Relaxed structures from a DFT study of OH on Se's site in free-standing monolayer WSe2 (2H) under 2% biaxial compression

They can include metastable forms and reference structures, such as a clean host or a free molecule. Learned potentials proposed many of the starting structures, and made any amorphous part.

A slab (HOSe71W36, charge +2, net moment 1 μB), relaxed in r2SCAN+rVV10:
109
Lattice="19.3992 0 0 -9.6996 16.8002 0 0 0 19" pbc="T T F"
Se 0 1.867 7.577
Se 3.246 1.878 7.667
Se 6.469 1.871 7.718
Se 9.7 1.872 7.731
Se 12.932 1.872 7.718
Se 16.155 1.878 7.667
Se -1.631 4.669 7.665
Se 1.633 4.668 7.664
Se 4.857 4.672 7.718
Se 8.087 4.669 7.736
Se 11.313 4.668 7.736
Se 14.542 4.672 7.719
Se -3.241 7.464 7.719
Se 0 7.471 7.706
Se 3.242 7.464 7.72
Se 6.47 7.466 7.734
Se 9.699 7.468 7.741
Se 12.931 7.467 7.735
Se -4.853 10.265 7.732
Se -1.617 10.266 7.723
Se 1.618 10.265 7.723
Se 4.853 10.265 7.732
Se 8.087 10.262 7.735
Se 11.314 10.261 7.736
Se -6.469 13.061 7.721
Se -3.235 13.062 7.723
Se 0 13.068 7.725
Se 3.237 13.063 7.723
Se 6.471 13.06 7.722
Se 9.7 13.059 7.716
Se -8.089 15.849 7.667
Se -4.845 15.865 7.701
Se -1.614 15.868 7.725
Se 1.615 15.867 7.725
Se 4.846 15.866 7.703
Se 8.091 15.85 7.666
W 0 0.034 9.31
W -1.59 2.784 9.309
W 1.59 2.784 9.309
W 3.21 0.01 9.364
W 6.457 0.003 9.405
W 9.701 0.005 9.417
W 12.941 0.005 9.406
W 16.192 0.009 9.364
W 4.835 2.799 9.399
W 8.075 2.798 9.421
W 11.325 2.797 9.422
W 14.567 2.797 9.399
W -3.217 5.583 9.399
W 0.002 5.57 9.365
W 3.218 5.583 9.399
W 6.465 5.597 9.423
W 9.701 5.602 9.431
W 12.933 5.598 9.423
W -4.847 8.396 9.422
W -1.621 8.39 9.406
W 1.62 8.389 9.406
W 4.85 8.396 9.422
W 8.08 8.399 9.431
W 11.319 8.397 9.431
W -3.232 11.197 9.417
W 0.002 11.198 9.414
W 3.232 11.198 9.417
W 6.472 11.2 9.422
W 9.7 11.207 9.423
W 12.928 11.202 9.422
W -8.091 14.015 9.399
W -4.856 14.009 9.405
W -1.622 13.999 9.414
W 1.623 13.997 9.414
W 4.857 14.008 9.406
W 8.092 14.018 9.399
O -0.001 1.869 10.455
Se 3.165 1.868 11.053
Se 6.443 1.864 11.1
Se 9.7 1.867 11.111
Se 12.957 1.865 11.101
Se 16.236 1.868 11.054
Se -1.582 4.603 11.057
Se 1.583 4.602 11.057
Se 4.832 4.657 11.097
Se 8.079 4.662 11.117
Se 11.322 4.661 11.117
Se 14.567 4.657 11.096
Se -3.223 7.445 11.1
Se 0 7.431 11.077
Se 3.224 7.445 11.099
Se 6.46 7.461 11.118
Se 9.699 7.468 11.123
Se 12.941 7.462 11.118
Se -4.849 10.268 11.111
Se -1.613 10.255 11.102
Se 1.615 10.255 11.103
Se 4.848 10.268 11.11
Se 8.085 10.273 11.118
Se 11.315 10.272 11.117
Se -6.476 13.086 11.098
Se -3.243 13.071 11.102
Se 0 13.068 11.104
Se 3.244 13.072 11.103
Se 6.478 13.085 11.098
Se 9.7 13.088 11.099
Se -8.12 15.925 11.055
Se -4.88 15.885 11.082
Se -1.625 15.87 11.101
Se 1.626 15.869 11.101
Se 4.88 15.885 11.08
Se 8.122 15.926 11.057
H -0.002 1.869 11.423

A slab (HOSe71W36, charge +1), relaxed in r2SCAN+rVV10:
109
Lattice="19.3992 0 0 -9.6996 16.8002 0 0 0 19" pbc="T T F"
Se 0.001 1.866 7.578
Se 3.245 1.879 7.67
Se 6.47 1.872 7.722
Se 9.7 1.871 7.733
Se 12.93 1.872 7.721
Se 16.155 1.879 7.669
Se -1.632 4.67 7.669
Se 1.634 4.67 7.67
Se 4.858 4.671 7.721
Se 8.086 4.669 7.737
Se 11.314 4.669 7.736
Se 14.542 4.67 7.72
Se -3.239 7.466 7.721
Se 0.001 7.472 7.705
Se 3.241 7.466 7.722
Se 6.471 7.467 7.737
Se 9.7 7.466 7.742
Se 12.929 7.467 7.736
Se -4.853 10.264 7.733
Se -1.618 10.267 7.724
Se 1.62 10.267 7.724
Se 4.854 10.264 7.733
Se 8.085 10.262 7.736
Se 11.315 10.263 7.737
Se -6.469 13.061 7.722
Se -3.234 13.064 7.725
Se 0 13.066 7.726
Se 3.234 13.064 7.724
Se 6.47 13.06 7.721
Se 9.7 13.057 7.72
Se 8.089 15.85 7.669
Se -8.087 15.85 7.67
Se -4.844 15.864 7.706
Se -1.615 15.868 7.725
Se 1.615 15.868 7.724
Se 4.845 15.863 7.705
W 0.001 0.032 9.31
W -1.588 2.783 9.31
W 1.588 2.783 9.311
W 3.212 0.013 9.366
W 6.459 0.004 9.406
W 9.7 0.001 9.417
W 12.941 0.004 9.406
W 16.189 0.012 9.364
W 4.832 2.798 9.401
W 8.078 2.801 9.422
W 11.322 2.801 9.421
W 14.568 2.797 9.399
W -3.222 5.585 9.399
W 0 5.574 9.365
W 3.223 5.585 9.4
W 6.465 5.598 9.423
W 9.7 5.599 9.431
W 12.936 5.598 9.423
W -4.848 8.395 9.421
W -1.616 8.39 9.406
W 1.617 8.39 9.406
W 4.849 8.395 9.422
W 8.083 8.4 9.431
W 11.317 8.4 9.43
W -6.469 11.203 9.422
W -3.234 11.199 9.417
W 0.001 11.196 9.414
W 3.235 11.199 9.417
W 6.47 11.203 9.422
W 9.7 11.203 9.423
W -8.089 14.016 9.4
W -4.857 14.005 9.406
W -1.619 14.001 9.414
W 1.62 14.001 9.414
W 4.858 14.004 9.406
W 8.09 14.016 9.4
O -0.001 1.865 10.455
Se 3.164 1.869 11.055
Se 6.445 1.866 11.099
Se 9.7 1.865 11.109
Se 12.955 1.866 11.098
Se 16.237 1.868 11.054
Se -1.584 4.605 11.054
Se 1.584 4.604 11.055
Se 4.834 4.657 11.097
Se 8.078 4.663 11.116
Se 11.322 4.663 11.116
Se 14.567 4.657 11.096
Se -3.222 7.448 11.098
Se 0 7.433 11.079
Se 3.223 7.448 11.099
Se 6.461 7.463 11.116
Se 9.7 7.466 11.121
Se 12.939 7.463 11.116
Se -4.848 10.267 11.109
Se -1.615 10.257 11.101
Se 1.616 10.257 11.101
Se 4.849 10.267 11.109
Se 8.083 10.273 11.116
Se 11.317 10.273 11.116
Se -6.476 13.085 11.099
Se -3.24 13.072 11.101
Se 0.001 13.066 11.102
Se 3.241 13.072 11.101
Se 6.477 13.085 11.098
Se 9.7 13.085 11.097
Se -8.12 15.926 11.054
Se -4.878 15.883 11.08
Se -1.625 15.87 11.101
Se 1.626 15.87 11.101
Se 4.879 15.883 11.078
Se 8.121 15.926 11.054
H -0.005 1.862 11.422

A slab (HOSe71W36, charge +1), relaxed in r2SCAN+rVV10:
109
Lattice="19.3992 0 0 -9.6996 16.8002 0 0 0 19" pbc="T T F"
Se -0.023 1.879 7.664
Se 3.267 1.898 7.851
Se 6.479 1.872 7.925
Se 9.703 1.872 7.944
Se 12.928 1.873 7.927
Se 16.149 1.88 7.864
Se -1.637 4.674 7.864
Se 1.631 4.677 7.857
Se 4.866 4.681 7.919
Se 8.09 4.671 7.948
Se 11.313 4.67 7.949
Se 14.536 4.674 7.921
Se -3.241 7.468 7.927
Se -0.002 7.478 7.905
Se 3.239 7.468 7.928
Se 6.472 7.47 7.947
Se 12.928 7.468 7.949
Se -4.853 10.261 7.944
Se -1.619 10.268 7.936
Se 1.619 10.268 7.935
Se 4.853 10.265 7.945
Se 8.083 10.26 7.948
Se 11.316 10.259 7.949
Se 9.695 13.045 7.919
Se -6.465 13.053 7.925
Se -3.232 13.061 7.936
Se 0.001 13.066 7.938
Se 3.233 13.064 7.935
Se 6.468 13.06 7.929
Se -8.094 15.821 7.851
Se 8.08 15.848 7.858
Se -4.832 15.856 7.894
Se -1.611 15.868 7.936
Se 1.615 15.868 7.936
Se 4.839 15.863 7.906
Se 9.701 7.466 7.956
H 1.632 0.925 9.393
W -0.031 0.085 9.489
W -1.55 2.761 9.487
W 1.527 2.784 9.489
W 6.454 0.004 9.611
W 9.701 0.004 9.629
W 12.943 0.006 9.613
W 16.187 0.012 9.559
W 4.843 2.809 9.596
W 8.08 2.8 9.632
W 11.324 2.801 9.633
W 14.569 2.801 9.599
W -3.224 5.583 9.598
W 0 5.576 9.559
W 3.221 5.577 9.597
W 6.464 5.6 9.632
W 9.701 5.599 9.644
W 12.937 5.598 9.633
W -4.846 8.393 9.633
W -1.617 8.388 9.613
W 1.613 8.388 9.612
W 4.847 8.393 9.632
W 8.083 8.4 9.644
W 11.318 8.399 9.644
W -6.468 11.203 9.632
W -3.236 11.197 9.629
W 0 11.197 9.626
W 3.235 11.199 9.628
W 6.471 11.205 9.632
W 9.698 11.202 9.632
W -4.86 14.009 9.611
W -1.619 14.002 9.625
W 1.62 14.002 9.626
W 4.858 14.009 9.613
W 8.097 14.021 9.597
W 11.304 14.001 9.597
W -6.458 16.795 9.557
O -0.025 1.881 10.538
Se 3.156 1.885 11.246
Se 16.261 1.876 11.241
Se -1.577 4.58 11.24
Se 1.571 4.585 11.248
Se -8.138 15.924 11.247
Se 8.13 15.947 11.248
Se 6.439 1.868 11.304
Se 9.702 1.867 11.321
Se 12.966 1.868 11.306
Se 4.828 4.657 11.301
Se 8.076 4.663 11.327
Se 11.325 4.662 11.328
Se 14.574 4.653 11.302
Se -3.218 7.437 11.306
Se -0.001 7.423 11.283
Se 3.217 7.437 11.302
Se 6.459 7.463 11.328
Se 9.7 7.466 11.336
Se 12.941 7.461 11.328
Se -4.849 10.264 11.321
Se -1.615 10.253 11.311
Se 1.615 10.253 11.311
Se 4.849 10.267 11.319
Se 8.082 10.275 11.328
Se 11.316 10.274 11.327
Se -6.481 13.089 11.304
Se -3.244 13.073 11.309
Se 0 13.067 11.314
Se 3.244 13.075 11.311
Se 6.484 13.095 11.302
Se 9.697 13.09 11.301
Se -4.879 15.884 11.291
Se -1.627 15.873 11.309
Se 1.629 15.873 11.311
Se 4.887 15.89 11.283

A slab (HOSe71W36, net moment 1 μB), relaxed in r2SCAN+rVV10:
109
Lattice="19.3992 0 0 -9.6996 16.8002 0 0 0 19" pbc="T T F"
Se -0.054 1.899 7.648
Se 16.128 1.883 7.844
Se -1.65 4.69 7.844
Se 1.627 4.665 7.844
Se -4.785 15.829 7.815
Se 8.088 15.857 7.842
Se 3.242 1.869 7.864
Se 6.47 1.86 7.916
Se 9.697 1.868 7.93
Se 12.918 1.872 7.913
Se 4.854 4.662 7.912
Se 8.079 4.664 7.94
Se 11.304 4.672 7.935
Se 14.526 4.68 7.905
Se -3.246 7.476 7.913
Se -0.001 7.474 7.893
Se 3.238 7.458 7.92
Se 6.467 7.465 7.938
Se 9.694 7.469 7.944
Se 12.922 7.474 7.935
Se -4.852 10.267 7.93
Se -1.613 10.265 7.921
Se 1.624 10.264 7.924
Se 4.856 10.262 7.935
Se 8.084 10.265 7.938
Se 11.316 10.27 7.94
Se -6.459 13.066 7.915
Se -3.224 13.056 7.929
Se 0.009 13.061 7.924
Se 3.239 13.061 7.924
Se 6.475 13.065 7.92
Se 9.706 13.064 7.912
Se -8.079 15.857 7.864
Se -1.603 15.864 7.929
Se 1.619 15.864 7.921
Se 4.842 15.864 7.894
H 1.605 0.936 9.417
W 16.188 0.017 9.545
W -0.057 0.129 9.481
W -1.583 2.78 9.465
W 1.476 2.781 9.482
W -0.005 5.572 9.545
W 9.711 0.001 9.616
W 12.943 0.005 9.599
W 4.838 2.794 9.588
W 8.075 2.789 9.62
W 11.316 2.801 9.618
W 14.556 2.807 9.582
W 3.212 5.567 9.588
W 6.454 5.594 9.621
W 9.693 5.6 9.631
W 12.929 5.602 9.617
W 16.163 5.591 9.582
W -4.851 8.399 9.618
W -1.616 8.388 9.598
W 1.613 8.384 9.6
W 4.845 8.39 9.621
W 8.079 8.401 9.632
W 11.312 8.404 9.631
W -6.46 11.211 9.619
W -3.229 11.189 9.615
W 0.005 11.193 9.613
W 3.239 11.196 9.617
W 6.472 11.207 9.621
W 9.698 11.213 9.621
W -8.083 14.012 9.588
W -4.844 14.032 9.599
W -1.605 13.993 9.612
W 1.624 13.998 9.613
W 4.862 14.01 9.601
W 8.1 14.034 9.588
W -6.32 16.717 9.554
W -3.258 16.778 9.6
O -0.078 1.911 10.533
Se 3.138 1.858 11.221
Se 16.243 1.882 11.226
Se -1.592 4.591 11.225
Se 1.563 4.577 11.244
Se -8.122 15.952 11.22
Se 8.133 15.957 11.245
Se 6.435 1.855 11.292
Se 9.699 1.863 11.308
Se 12.958 1.869 11.29
Se 4.818 4.641 11.289
Se 8.068 4.656 11.311
Se 11.318 4.664 11.312
Se 14.564 4.658 11.285
Se -3.223 7.443 11.289
Se -0.004 7.419 11.268
Se 3.214 7.43 11.29
Se 6.455 7.459 11.315
Se 9.695 7.468 11.321
Se 12.936 7.466 11.312
Se -1.61 10.249 11.298
Se 1.619 10.249 11.298
Se -4.847 10.268 11.308
Se 4.852 10.265 11.308
Se 8.084 10.279 11.315
Se 11.318 10.284 11.311
Se -6.473 13.099 11.292
Se -3.235 13.067 11.291
Se 0.008 13.061 11.303
Se 3.249 13.073 11.298
Se 6.489 13.1 11.29
Se 9.706 13.106 11.289
Se -1.618 15.868 11.292
Se 1.635 15.869 11.299
Se 4.889 15.893 11.268
Se -4.83 15.855 11.352

A slab (HOSe71W36, net moment 1 μB), relaxed in r2SCAN+rVV10:
109
Lattice="19.3992 0 0 -9.6996 16.8002 0 0 0 19" pbc="T T F"
Se 3.298 1.846 7.703
Se 1.631 4.731 7.704
Se 0.012 1.873 7.751
Se 6.494 1.864 7.799
Se 9.71 1.866 7.829
Se 12.935 1.866 7.832
Se 16.168 1.873 7.821
Se -1.633 4.631 7.815
Se 4.87 4.678 7.788
Se 8.1 4.671 7.821
Se 11.325 4.669 7.841
Se 14.551 4.666 7.842
Se -3.237 7.453 7.846
Se -0.011 7.47 7.815
Se 3.245 7.49 7.799
Se 6.479 7.478 7.821
Se 9.71 7.472 7.843
Se -1.625 10.264 7.838
Se 1.613 10.272 7.824
Se 4.855 10.275 7.829
Se 8.09 10.272 7.841
Se -6.48 13.069 7.846
Se -3.239 13.06 7.838
Se -0.004 13.064 7.834
Se 3.232 13.067 7.831
Se 6.468 13.067 7.832
Se 9.7 13.067 7.842
Se -8.121 15.869 7.814
Se -4.851 15.854 7.814
Se -1.613 15.86 7.824
Se 1.617 15.864 7.831
Se 4.847 15.864 7.826
Se 8.091 15.864 7.821
Se 12.936 7.467 7.852
Se -4.854 10.263 7.853
Se 11.319 10.268 7.852
W 1.689 2.84 9.308
W 3.212 0.02 9.468
W 6.464 0.005 9.498
W 12.934 -0.001 9.519
W 16.171 0.002 9.508
W -0.022 0.05 9.495
W -1.584 2.755 9.495
W 4.851 2.793 9.459
W 8.085 2.801 9.508
W 11.321 2.798 9.525
W 14.552 2.795 9.523
W -3.219 5.575 9.53
W 0.007 5.57 9.468
W 3.229 5.604 9.459
W 6.473 5.603 9.498
W 9.704 5.6 9.526
W 12.938 5.597 9.537
W -4.845 8.393 9.541
W -1.616 8.391 9.521
W 1.621 8.393 9.498
W 4.852 8.4 9.508
W 8.086 8.402 9.526
W 11.32 8.401 9.54
W -6.47 11.206 9.541
W -3.234 11.199 9.534
W -0.002 11.195 9.521
W 3.232 11.198 9.517
W 6.468 11.204 9.525
W 9.7 11.205 9.537
W -8.096 14.024 9.53
W -4.856 14.004 9.521
W -1.621 14 9.521
W 1.615 13.998 9.52
W 4.85 14.001 9.519
W 8.081 14.004 9.523
W -0.002 16.798 9.517
O -0.338 1.671 10.827
Se 3.167 1.891 11.123
Se 1.606 4.595 11.123
Se 6.443 1.875 11.181
Se 9.693 1.866 11.205
Se 12.936 1.861 11.213
Se 16.185 1.863 11.197
Se -1.568 4.608 11.189
Se 4.836 4.658 11.154
Se 8.074 4.664 11.201
Se 11.316 4.661 11.219
Se 14.561 4.654 11.22
Se -3.217 7.446 11.218
Se 0.013 7.429 11.178
Se 3.229 7.441 11.181
Se 6.46 7.459 11.201
Se 9.696 7.464 11.22
Se 12.937 7.462 11.229
Se -4.848 10.267 11.226
Se -1.611 10.257 11.215
Se 1.617 10.251 11.201
Se 4.846 10.26 11.205
Se 8.079 10.268 11.219
Se 11.315 10.271 11.229
Se -6.475 13.09 11.218
Se -3.239 13.075 11.215
Se -0.002 13.064 11.209
Se 3.232 13.064 11.208
Se 6.464 13.071 11.213
Se 9.696 13.082 11.22
Se -8.109 15.938 11.189
Se -4.875 15.895 11.178
Se -1.629 15.874 11.201
Se 1.615 15.866 11.208
Se 4.857 15.87 11.204
Se 8.09 15.884 11.197
H 0.397 2.095 11.297

A slab (HOSe71W36, net moment 1 μB), relaxed in r2SCAN+rVV10:
109
Lattice="19.3992 0 0 -9.6996 16.8002 0 0 0 19" pbc="T T F"
Se -0.001 1.865 7.487
Se 3.236 1.882 7.645
Se 16.163 1.882 7.647
Se -1.633 4.66 7.646
Se 1.632 4.66 7.645
Se -8.096 15.855 7.645
Se 8.095 15.856 7.646
Se 6.468 1.873 7.697
Se 9.7 1.871 7.712
Se 12.932 1.873 7.699
Se 4.862 4.673 7.691
Se 8.087 4.67 7.717
Se 11.314 4.67 7.718
Se 14.538 4.672 7.693
Se -3.24 7.462 7.698
Se 0 7.47 7.677
Se 3.24 7.463 7.697
Se 6.472 7.467 7.716
Se 9.7 7.466 7.724
Se 12.928 7.466 7.717
Se -4.854 10.263 7.712
Se -1.619 10.266 7.702
Se 1.62 10.266 7.702
Se 4.855 10.263 7.712
Se 8.085 10.261 7.717
Se 11.314 10.261 7.717
Se -6.472 13.062 7.698
Se -3.234 13.063 7.701
Se 0.001 13.066 7.702
Se 3.235 13.063 7.702
Se 6.472 13.062 7.698
Se 9.699 13.053 7.692
Se -4.846 15.864 7.676
Se -1.614 15.869 7.702
Se 1.616 15.869 7.703
Se 4.847 15.864 7.678
W 3.214 0.011 9.335
W 16.186 0.011 9.337
W 0.001 0.093 9.273
W -1.535 2.752 9.274
W 1.535 2.752 9.272
W 0.001 5.576 9.336
W 6.455 0.002 9.38
W 9.7 0.001 9.395
W 12.945 0.002 9.382
W 4.833 2.807 9.37
W 8.077 2.799 9.4
W 11.323 2.799 9.401
W 14.567 2.807 9.373
W 3.232 5.58 9.371
W 6.463 5.597 9.401
W 9.7 5.599 9.411
W 12.937 5.597 9.402
W 16.168 5.58 9.372
W -4.846 8.394 9.4
W -1.613 8.387 9.381
W 1.614 8.387 9.381
W 4.847 8.394 9.4
W 8.083 8.399 9.411
W 11.316 8.399 9.411
W -6.469 11.204 9.4
W -3.235 11.198 9.394
W 0 11.197 9.39
W 3.235 11.198 9.394
W 6.469 11.205 9.4
W 9.7 11.203 9.401
W -4.858 14.008 9.38
W -1.618 14 9.39
W 1.619 14 9.39
W 4.859 14.008 9.382
W 8.098 14.011 9.372
W 11.301 14.011 9.371
O 0.002 1.867 10.524
Se 3.143 1.87 11.021
Se 16.257 1.87 11.022
Se -1.574 4.586 11.022
Se 1.575 4.586 11.021
Se -8.13 15.942 11.021
Se 8.132 15.942 11.022
Se 6.437 1.865 11.072
Se 9.699 1.864 11.087
Se 12.962 1.865 11.074
Se 4.832 4.655 11.075
Se 8.076 4.662 11.095
Se 11.323 4.662 11.096
Se 14.568 4.655 11.077
Se -3.218 7.441 11.073
Se 0.001 7.426 11.053
Se 3.219 7.44 11.072
Se 6.459 7.461 11.094
Se 9.7 7.466 11.102
Se 12.94 7.462 11.095
Se -4.848 10.267 11.087
Se -1.615 10.254 11.076
Se 1.615 10.254 11.076
Se 4.848 10.267 11.087
Se 8.083 10.274 11.095
Se 11.316 10.274 11.095
Se -6.481 13.092 11.072
Se -3.242 13.073 11.075
Se 0 13.066 11.079
Se 3.242 13.073 11.076
Se 6.481 13.091 11.073
Se 9.7 13.087 11.076
Se -4.884 15.886 11.053
Se -1.628 15.87 11.076
Se 1.627 15.87 11.077
Se 4.885 15.886 11.055
H 0.003 1.867 11.513

A slab (HOSe71W36, charge +1), relaxed in HSE06:
109
Lattice="19.3288 0 0 -9.6644 16.7392 0 0 0 19" pbc="T T F"
Se 0.001 1.86 7.586
Se 3.232 1.873 7.674
Se 6.447 1.865 7.722
Se 9.665 1.864 7.733
Se 12.883 1.866 7.722
Se 16.097 1.873 7.674
Se -1.627 4.652 7.674
Se 1.627 4.652 7.674
Se 4.84 4.654 7.72
Se 8.057 4.652 7.735
Se 11.273 4.652 7.736
Se 14.489 4.654 7.72
Se -3.228 7.439 7.722
Se 0 7.445 7.708
Se 3.228 7.439 7.722
Se 6.447 7.44 7.735
Se 9.665 7.439 7.741
Se 12.882 7.44 7.736
Se -4.835 10.227 7.733
Se -1.612 10.23 7.725
Se 1.613 10.23 7.725
Se 4.836 10.227 7.733
Se 8.055 10.226 7.735
Se 11.274 10.226 7.736
Se -6.446 13.014 7.722
Se -3.222 13.017 7.725
Se 0.001 13.019 7.727
Se 3.223 13.017 7.725
Se 6.447 13.014 7.722
Se 9.665 13.011 7.72
Se -8.059 15.794 7.674
Se -4.827 15.806 7.708
Se -1.609 15.811 7.725
Se 1.61 15.811 7.725
Se 4.828 15.807 7.708
Se 8.06 15.794 7.674
W 0 0.033 9.314
W -1.582 2.773 9.314
W 1.583 2.774 9.314
W 3.2 0.012 9.366
W 6.436 0.004 9.403
W 9.665 0.001 9.414
W 12.894 0.004 9.404
W 16.129 0.013 9.367
W 4.816 2.788 9.397
W 8.049 2.791 9.418
W 11.28 2.791 9.418
W 14.514 2.788 9.398
W -3.211 5.566 9.398
W 0.001 5.555 9.366
W 3.212 5.566 9.397
W 6.441 5.578 9.418
W 9.665 5.579 9.426
W 12.888 5.578 9.419
W -4.831 8.365 9.418
W -1.61 8.361 9.403
W 1.611 8.361 9.403
W 4.831 8.365 9.418
W 8.053 8.37 9.426
W 11.276 8.37 9.426
W -6.446 11.163 9.418
W -3.222 11.159 9.414
W 0 11.156 9.411
W 3.223 11.159 9.414
W 6.447 11.163 9.418
W 9.665 11.162 9.419
W -8.06 13.965 9.397
W -4.839 13.953 9.403
W -1.613 13.951 9.411
W 1.614 13.951 9.411
W 4.84 13.954 9.404
W 8.061 13.965 9.397
O 0 1.861 10.451
Se 3.159 1.862 11.051
Se 6.423 1.86 11.092
Se 9.665 1.859 11.102
Se 12.906 1.86 11.092
Se 16.171 1.862 11.052
Se -1.581 4.594 11.052
Se 1.582 4.593 11.051
Se 4.818 4.641 11.09
Se 8.049 4.647 11.108
Se 11.28 4.647 11.108
Se 14.512 4.641 11.09
Se -3.211 7.423 11.092
Se 0 7.409 11.074
Se 3.212 7.422 11.092
Se 6.438 7.436 11.108
Se 9.665 7.44 11.113
Se 12.891 7.437 11.108
Se -4.831 10.23 11.102
Se -1.609 10.221 11.095
Se 1.61 10.22 11.095
Se 4.832 10.23 11.102
Se 8.054 10.235 11.108
Se 11.275 10.235 11.108
Se -6.452 13.036 11.092
Se -3.228 13.025 11.094
Se 0 13.019 11.095
Se 3.229 13.025 11.095
Se 6.453 13.036 11.092
Se 9.665 13.036 11.09
Se -4.859 15.825 11.074
Se -1.619 15.813 11.094
Se 1.619 15.813 11.095
Se 4.859 15.825 11.074
Se -8.087 15.863 11.051
Se 8.088 15.863 11.052
H 0.002 1.862 11.414

A slab (HOSe71W36, charge +1), relaxed in HSE06:
109
Lattice="19.3288 0 0 -9.6644 16.7392 0 0 0 19" pbc="T T F"
Se -0.023 1.873 7.676
Se 3.251 1.892 7.856
Se 6.453 1.866 7.924
Se 9.666 1.865 7.941
Se 12.88 1.866 7.924
Se 16.091 1.873 7.866
Se -1.631 4.657 7.866
Se 1.623 4.661 7.859
Se 4.846 4.664 7.918
Se 8.058 4.654 7.945
Se 11.271 4.654 7.945
Se 14.483 4.658 7.919
Se -3.23 7.442 7.924
Se 3.226 7.442 7.926
Se 6.447 7.444 7.944
Se 12.88 7.442 7.945
Se -0.003 7.451 7.904
Se -4.836 10.225 7.94
Se -1.614 10.232 7.932
Se 1.612 10.232 7.932
Se 4.835 10.228 7.942
Se 8.052 10.224 7.945
Se 11.273 10.224 7.946
Se -6.443 13.008 7.924
Se -3.221 13.015 7.933
Se 0 13.02 7.935
Se 3.22 13.017 7.932
Se 6.443 13.014 7.927
Se 9.659 13 7.918
Se -8.067 15.767 7.856
Se -4.814 15.799 7.893
Se -1.606 15.811 7.933
Se 1.607 15.811 7.933
Se 4.82 15.806 7.905
Se 8.049 15.792 7.86
Se 9.664 7.44 7.952
H 1.626 0.921 9.38
W -0.035 0.083 9.492
W -1.547 2.752 9.489
W 1.521 2.778 9.492
W 6.43 0.003 9.606
W 9.665 0.004 9.622
W 12.894 0.006 9.607
W 16.125 0.011 9.557
W 4.824 2.8 9.593
W 8.049 2.79 9.625
W 11.281 2.791 9.626
W 14.514 2.792 9.593
W -0.001 5.558 9.557
W 3.208 5.558 9.593
W 6.439 5.581 9.625
W 9.664 5.58 9.637
W 12.888 5.578 9.625
W 16.114 5.564 9.593
W -4.83 8.363 9.625
W -1.612 8.359 9.606
W 1.606 8.36 9.607
W 4.829 8.364 9.625
W 8.052 8.37 9.637
W 11.275 8.37 9.637
W -6.445 11.164 9.625
W -3.225 11.157 9.622
W -0.001 11.157 9.619
W 3.222 11.159 9.622
W 6.446 11.165 9.626
W 9.662 11.162 9.626
W -4.842 13.959 9.606
W -1.614 13.951 9.619
W 1.612 13.951 9.619
W 4.838 13.958 9.607
W 8.065 13.971 9.594
W 11.262 13.951 9.593
W -6.433 16.733 9.556
O -0.025 1.874 10.532
Se 3.147 1.879 11.24
Se 16.195 1.869 11.235
Se -1.575 4.569 11.234
Se 1.566 4.576 11.244
Se -8.108 15.864 11.24
Se 8.095 15.885 11.245
Se 6.416 1.861 11.295
Se 9.666 1.861 11.311
Se 12.916 1.862 11.296
Se 4.811 4.642 11.292
Se 8.046 4.647 11.316
Se 11.283 4.646 11.317
Se 14.518 4.638 11.292
Se -3.208 7.413 11.295
Se -0.003 7.4 11.275
Se 3.205 7.413 11.293
Se 6.435 7.437 11.317
Se 9.664 7.44 11.324
Se 12.893 7.435 11.317
Se -4.832 10.228 11.31
Se -1.61 10.217 11.301
Se 1.608 10.217 11.301
Se 4.83 10.23 11.309
Se 8.052 10.238 11.318
Se 11.274 10.238 11.316
Se -6.457 13.042 11.295
Se -3.232 13.025 11.299
Se -0.001 13.02 11.304
Se 3.23 13.027 11.301
Se 6.458 13.047 11.293
Se 9.66 13.042 11.293
Se -4.859 15.824 11.285
Se -1.621 15.815 11.3
Se 1.621 15.815 11.301
Se 4.864 15.831 11.275
